Simulation summary

GGA-PBE run on orthorhombic MgZn5Se6 in Pmm2 (remark: doubtful: the cell isn't fully relaxed) finished: average electron effective mass = 0.10 m0
SCAN run on orthorhombic Tl2TaNbS5O in Pmmm (remark: doubtful) finished: DOS at the Fermi level = 0.175 states/eV per atom
GGA-PBE run on rock-salt TiN in Fm-3m, +0.5% uniaxial strain along [111] finished: electronic DOS in a window of about ±0.2 eV centered on the Fermi energy = 0.427 states/eV per atom, average electron speed at the Fermi level = 6.970 10⁵ m/s, strain energy per atom = 0.274 meV/atom, longitudinal stress in uniaxial tension (+) or compression (−) = 1.976 GPa
MACE-MPA-0 (machine-learned potential) run on orthorhombic TaZrGe2 in Cmmm, pressure: 5 GPa finished: volume per atom = 17 A^3/atom
GGA-PBEsol run on spinel CdGa2O4, +1% (001) biaxial strain, out-of-plane dimension fixed finished: wavenumber of the lowest-lying optical phonon at the Brillouin zone centre (negative if imaginary) = 126.1 1/cm, ⟨ε_∞⟩ = 4.680, n_avg (long-wavelength limit, mean over directions) = 2.163
MACE-MPA-0 (machine-learned potential) run on orthorhombic YBa2Cu3O7, uniaxial strain ∥ [100]: +2% finished: strain energy per atom = 2.486 meV/atom, longitudinal stress in uniaxial tension (+) or compression (−) = 2.875 GPa
r²SCAN run on tetragonal HfZrTi2O8 in P422, uniaxial strain ∥ [110]: -4.5% (remark: doubtful) finished: average electron effective mass = 3.52 m0
PET-MAD-S 1.6 (machine-learned potential) run on orthorhombic CoNi2Si6 in Immm, uniaxial strain ∥ [010]: +1% finished: strain energy per atom = 0.704 meV/atom, longitudinal stress in uniaxial tension (+) or compression (−) = 1.753 GPa